Computed values

beta-gallium(III) oxide (C2/m, monoclinic), substitutional rhenium impurity at the gallium site (ReGa), +4 charge state, on the gallium site with 4 oxygen neighbors between 1.84 and 1.87 Å by r2SCAN (remark: such values missed their lab check) => initial-state O 1s ΔBE referenced to the defect-free host (1 atom, distance to defect center 1.7 Å, algebraic minimum over 2 nonequivalent sites at that distance) 3.58 eV, initial-state O 1s core-level shift (CLS, binding-energy scale) from pristine bulk for one atom in the shell 1.7 Å from the defect center, higher in value of the shell's 2 site classes 4.05 eV, O 1s binding-energy shift from the defect-free crystal in the initial-state approximation (average of 2 atoms 1.8 Å from the defect center) 3.18 eV, initial-state O 1s core-level shift ΔE_B with respect to the perfect crystal for the atom at 2.3 Å from the defect centre 1.64 eV, initial-state O 1s core-level shift ΔE_B with respect to the perfect crystal for the atom at 2.4 Å from the defect centre 2.16 eV, O 1s binding-energy shift from the defect-free crystal in the initial-state approximation (average of 2 atoms 3.3 Å from the defect center) 1.19 eV
bixbyite yttria, oxygen divacancy (VO–VO), q = 0 by r2SCAN (remark: such values missed their lab check) => initial-state O 1s core-level shift ΔE_B with respect to the perfect crystal for the atom at 3.3 Å from the defect centre -0.01 eV, initial-state O 1s core-level binding energy shift relative to the pristine crystal, averaged over 2 atoms at 3.5 Å from the defect center (lower value of 2 inequivalent site types at that distance) 0.06 eV, initial-state O 1s core-level binding energy shift relative to the pristine crystal, averaged over 2 atoms at 3.5 Å from the defect center (higher value of 2 inequivalent site types at that distance) 0.12 eV, O 1s binding-energy shift from the defect-free crystal in the initial-state approximation (average of 2 atoms 4.2 Å from the defect center) 0.01 eV, O 1s binding-energy shift from the defect-free crystal in the initial-state approximation (average of 2 atoms 4.3 Å from the defect center) 0.06 eV, O 1s binding-energy shift from the defect-free crystal in the initial-state approximation (average of 2 atoms 5.9 Å from the defect center) 0.08 eV
HfZrO4 (Pc), Sr on Hf's site next to Ti on Hf's site, polar orthorhombic phase, Hf and Zr in alternate (001) planes, charge -2 by r2SCAN (remark: such values missed their lab check) => initial-state O 1s core-level shift ΔE_B with respect to the perfect crystal for the atom at 4.2 Å from the defect centre -0.53 eV
monoclinic zirconium dioxide, lanthanum–germanium defect pair (LaZr–GeZr), q = -1 by r2SCAN (remark: such values missed their lab check) => initial-state O 1s core-level shift (CLS, binding-energy scale) from pristine bulk for one atom in the shell 3.2 Å from the defect center, higher in value of the shell's 2 site classes -0.24 eV, initial-state O 1s core-level shift ΔE_B with respect to the perfect crystal for the atom at 3.3 Å from the defect centre -0.45 eV, initial-state O 1s ΔBE referenced to the defect-free host (1 atom, distance to defect center 3.4 Å, algebraic minimum over 2 nonequivalent sites at that distance) -0.91 eV, initial-state O 1s core-level shift (CLS, binding-energy scale) from pristine bulk for one atom in the shell 3.4 Å from the defect center, higher in value of the shell's 2 site classes 0.05 eV, initial-state O 1s core-level shift ΔE_B with respect to the perfect crystal for the atom at 3.8 Å from the defect centre 0.13 eV, initial-state O 1s core-level shift ΔE_B with respect to the perfect crystal for the atom at 4.0 Å from the defect centre -0.38 eV